Computed values

formula	symmetry	system	functional	remark	result
TiVRe2	Fm-3m	-	r²SCAN	-	ratio of the second-greatest to the greatest of the three principal plasma energies 1; share of sunlight that a flat surface absorbs 38 %; transmittance of daylight through a film 10 nm thick 18 %; plasmonic quality −ε1/ε2 at 633 nm 0.00; reflectance at 633 nm 54 %; contrast of the reflectance between polarisations at 633 nm 0 points
hexagonal Fe₂Ge	P6̄2m	-	r²SCAN	-	net moment 1.5 μB/atom
alpha-SrCN₂	-	-	r²SCAN	-	computed band gap 4.0 eV
orthorhombic SOF₂ (011)	Pca2₁	-	r2SCAN+rVV10	may be polar	surface energy 0.2 J/m2
rhombohedral LiAlP₂S₆	R3	-	MPB, on r2SCAN with the gap of HSE06	-	shortest wavelength at which a waveguide's dispersion is anomalous 601 nm
tetragonal Sc₂BiO	P4/nmm	-	Eliashberg theory (on r2SCAN's linear response, with PBEsol's spin-orbit correction)	-	Sommerfeld coefficient γ in r2SCAN, with any correction for spin-orbit coupling 5.84 mJ/(mol K²); superconducting temperature by anisotropic Eliashberg theory in r2SCAN, with any correction for spin-orbit coupling 0.4 K; electron-phonon coupling λ 0.41; superconducting temperature by isotropic Eliashberg theory 0.4 K; London penetration depth without defects 75 nm; coherence length without defects in r2SCAN, with any correction for spin-orbit coupling 1013 nm
trigonal NaSc₂O₃	P3̄m1	-	r²SCAN	-	volume 11 Å³/atom
orthorhombic Pd₂Au₃	Cmcm	spin-orbit: if heavy	the Boltzmann equation for a metal (r2SCAN, scaled by Ziman's formula, with PBEsol's spin-orbit correction)	-	phonon-limited resistivity at 77 K by Ziman's formula 0.64 μΩ cm
monoclinic Gd₃AlTa₄O₁₂	Pm	-	HSE	-	volume 12 Å³/atom
orthorhombic RbPrZnS₃ (041)	Cmcm	-	r2SCAN+rVV10	perhaps lowered by a distortion	surface energy 0.5 J/m2
hexagonal ordered K₀.₅Li₀.₅O	P6₃/mmc	-	HSE06, on the structure from r2SCAN	-	electronic permittivity in HSE06 2.49
paramontroseite VO₂	-	temperature: 300	r2SCAN+U	-	share of the heat-carrying phonons' scattering that is by four-phonon collisions at 300 K by the Boltzmann equation in r2SCAN+U 5.3 %; free path beyond which half of the heat is carried at 300 K by the Boltzmann equation in r2SCAN+U 35.3 nm
monoclinic NaAlSi₆O(CN₂)₄N₆	P2₁	-	PBE0	without LO-TO splitting	top optical phonon 2399 cm-1
Ca4GeSe5	I4	-	r2SCAN+rVV10	-	density 4.10 g/cm³; energy above competing phases 36 meV/atom; cohesive energy 4.52 eV/atom
tetragonal Cs₂LiCu₅Se₆	P4₂/nnm	-	GGA-PBEsol	-	density 5.62 g/cm³; energy above competing phases 20 meV/atom; states at Fermi level 0.66 per eV per atom
monoclinic Li₂ScZrSb₈O₁₅N	C2	gap: HSE06, wavelength: 589, thickness: 500	an independent-particle absorption spectrum (r2SCAN+rVV10, shifted to HSE06's gap)	-	computed height of the onset of absorption above the band gap 0.22 eV; refractive index at 589 nm 2.22; birefringence at 589 nm 0.068
orthorhombic Zn₂AsN₃	Cmc2₁	-	G0W0@r2SCAN	-	computed excess of the least direct gap over the band gap by G0W0, before the exciton 0.12 eV
tetragonal Zn₂GeSe₄	I4̄2m	wavelength: 1550	crystal optics for second-harmonic generation (r2SCAN+rVV10's bands, shifted to HSE06's gap)	-	birefringence at 1550 nm 0.056; shortest phase-matched harmonic 916 nm
rhombohedral Ca₃Co₂O₆	R3̄c	-	r²SCAN	-	density 4.54 g/cm³; energy above competing phases 37 meV/atom; cohesive energy 5.35 eV/atom
CeReCo	Imma	-	a learned potential, quasi-harmonic to first order, on a structure that the potential relaxed and DFT didn't	-	thermal expansion along c at 300 K by a learned potential 0.9 10⁻⁶/K
Rb2In2O3	R32	-	r2SCAN+rVV10	-	volume 20 Å³/atom
tetragonal KMgSb	P4/nmm	-	derived from AMSET without the carriers' screening of phonons (r2SCAN's bands fitted to HSE06's, with spin-orbit coupling), and from the phonons' Boltzmann equation (r2SCAN+rVV10)	-	peak figure of merit with holes at 900 K for the lattice scaled from 300 K 0.36
Ca4Sn4Te7Se	I4mm	-	r2SCAN+rVV10	-	shear modulus 28 GPa; Young's modulus 69 GPa
orthorhombic KTlTe (001)	Pnma	-	r2SCAN+rVV10	-	surface energy 0.3 J/m2